| Compound | Space group | Case | Functional | Remark | Result |
|---|---|---|---|---|---|
| gas-phase dissociative electron attachment e⁻ + TiCl2(OEt) → TiCl(OEt) + Cl⁻ | - | - | PBE0-D3(BJ)//ωB97X-D3(BJ) | not checked against measurements | thermochemical threshold energy at 0 K 1.19 eV |
| BClI⁺ + I + 2e⁻ channel in electron ionization of gaseous BClI2 | - | - | ωB97M-V//ωB97X-D3(BJ) | not checked against measurements | thermochemical threshold energy at 0 K 10.29 eV |
| W(110) with one top-layer W atom replaced by B | - | - | rev-vdW-DF2 | - | height of B above the clean surface's top atoms -0.49 Å; displacement of B from the lattice site 0.79 Å; distance from B to the nearest W 2.27 Å; Bader charge of B -0.76 e; largest displacement of a host atom 0.07 Å |
| methylated amorphous SiO2 with 2.8 Si-CH3/nm² and 1.4 OH/nm² (model of SiOCH) | - | reaction O-[C3H9Si]* + Ru(EtCp)2 → O-Ru(EtCp)* + [C3H9Si]EtCp (Ru(EtCp)2 = bis(ethylcyclopentadienyl)ruthenium) at a full inhibitor layer of hexamethyldisilazane (bound by SiMe3(NHSiMe3) + H* → SiC3H9* + SiC3H11N; 0.7 per nm²), cell footprint 1.45 nm², gas pressure set to 10 Pa | transition-state theory on rev-vdW-DF2//r2SCAN+rVV10 | not checked against measurements; from a constrained structure, not a true saddle; one patch of a glass that a learned potential made; the final products' energy is unknown; the slab may have a lower form; with estimated vibrations | log10 of the net rate per site in s⁻¹, ignoring competing reactions (150 °C) -45.4; log10 of the net rate per site in s⁻¹, ignoring competing reactions (250 °C) -36.9; log10 of the net rate per site in s⁻¹, ignoring competing reactions (350 °C) -31.2 |
| ClF3 on beta-Si3N4 (0001) having 6.0 NH2/nm² plus 6.0 NH/nm² | - | coverage 0.67 per nm², reacted: split into F2Cl (unbound) and F (on N), 1 Cl-F bond opened | ωB97M-V//r2SCAN+rVV10 | not checked against measurements; other products may be lower | reactive adsorption energy from the gas (negative if exothermic) -2.10 eV |
| amorphous InGaZnO4 of low density (4.75 g/cm³) | - | O atom (of a hydroxyl; neighbours Zn at 2.05 Å (which has 5 O), In at 2.21 Å (5 O), In at 2.37 Å (6 O); H at 0.981 Å; 0.98 Å from the defect) at interstitial H (charge +1; as a hydroxyl; nearest metals In at 2.6 Å, In at 2.6 Å, Zn at 2.8 Å, In at 2.8 Å and Zn at 3.0 Å) | r2SCAN with a full core hole | such values missed their lab check; a learned potential made the glass | shift of the onset of the O K-edge absorption (relative to the same atom without the defect) 1.80 eV; shift of the centroid of the O K-edge absorption (relative to the same atom without the defect) 0.73 eV |
| monoclinic ZrO2 | - | Gd_Zr center, chemical potentials referenced to the elemental phases | DFT-HSE06 | a hybrid suits this metal reservoir poorly; the guest's 4f shell is frozen; not checked against measurements | formation energy with Fermi level in mid gap 1.36 eV; most stable charge with Fermi level in mid gap -1 e; formation energy with Fermi level at valence band top (charge -1) 3.99 eV |
| amorphous indium gallium oxide with an atomic In:Ga ratio of 1:1 | - | Ga atom (bonded to 4 O; 3.98 Å from the defect) at interstitial H (charge -1; as H on metal; nearest metals Ga at 1.6 Å, In at 1.9 Å, Ga at 2.7 Å, In at 2.9 Å and Ga at 3.0 Å) | LAK on r2SCAN geometries | such values missed their lab check; a learned potential made the glass; usually not the lowest form at this charge | quadrupole coupling C_Q of ⁷¹Ga 14.2 MHz |
| wurtzite GaN with B on 8.33% of the cation sites | - | (0001) film at +3% biaxial strain, one quasi-random Ga44B4N48 cell, single domain | DFT-r2SCAN | the same calculation in r2SCAN+rVV10 missed its lab check | piezoelectric constant d33,f of a clamped film (along its normal) 2.86 pm/V |
| amorphous mixed oxide of indium, gallium and zinc in the atomic proportions 1:3:6 | - | O atom (bonded to 1 Ga and 3 Zn; 3.84 Å from the defect) at an O vacancy holding one H (charge -1; as H on metal; the missing O was bonded to 1 Ga and 3 Zn; nearest metals Zn at 1.4 Å, Zn at 1.4 Å, Zn at 1.6 Å, Zn at 3.4 Å and Zn at 3.4 Å) | HSE06 on r2SCAN geometries | such values missed their lab check; a learned potential made the glass; metals trap two of the electrons, and in HSE06 such forms are almost never as stable as charge +1 | quadrupole coupling C_Q of ¹⁷O -3.10 MHz |
| vertical heterojunction of single-layer WS2 over single-layer MoS2 in parallel AbA BcB stacking | - | stacking listed bottom to top, anions in uppercase, layers strained to a common in-plane lattice constant | optB86b-vdW | not checked against measurements; sensitive to the choice of valence shells | interlayer spacing between the facing atomic planes 3.057 Å |
| *CH3CH2I → *C2H5 + *I over Ni(111) | - | - | harmonic transition-state theory on optB88-vdW//rev-vdW-DF2 | the same calculation in rev-vdW-DF2 missed its lab check on barriers; only an estimate, as no saddle converged | log10 of the forward rate constant in s⁻¹ (200 °C) 7.6; log10 of the forward rate constant in s⁻¹ (300 °C) 8.5; log10 of the forward rate constant in s⁻¹ (400 °C) 9.1; log10 of the backward rate constant in s⁻¹ (300 °C, per site at unit coverages) -0.6; log10 of the reaction probability per collision from the gas (300 °C) 0.0 |
| substitutional Zn on Si sites at the (112)[1-10] symmetric tilt grain boundary of C11b-MoSi2 | - | area per solute atom of 0.82 nm² | DFT-r2SCAN | not checked against measurements | segregation energy from a substitutional site in bulk MoSi2 (negative if bound) (most stable site) -0.26 eV |
| Ta2AlC | P63/mmc | Cu migration by the interstitial mechanism | RPBE on r2SCAN geometries | not checked against measurements | migration barrier (within the (001) plane) 0.78 eV; upper bound on the migration barrier (in all three dimensions) 7.76 eV; solution energy at the highest saddle (against bulk Cu) 1.59 eV |
| Sn at the Σ11 (332)[1-10] symmetric tilt grain boundary in bcc Mo | - | substituting on the most compressed Mo site, one solute atom per 0.93 nm² | DFT-r2SCAN | this method missed its lab check | segregation energy from a substitutional site in bulk Mo (negative if bound) 0.28 eV |
| amorphous-phase In2O3 | - | O atom (bonded to 3 In; 2.00 Å from the defect) at an O vacancy (charge +2; the missing O was bonded to 4 In; nearest metals In at 2.2 Å, In at 2.4 Å, In at 2.4 Å, In at 2.7 Å and In at 4.0 Å) | HSE06 on r2SCAN geometries | such values missed their lab check; a learned potential made the glass | quadrupole coupling C_Q of ¹⁷O 4.29 MHz |